Computed values

Task: estimate the LDA result for the (101) facet of tetragonal Pb2Pd (space group I4/mcm, no. 140) (film thickness 8.9 Å).
Answer: surface energy γ 0.80 J/m2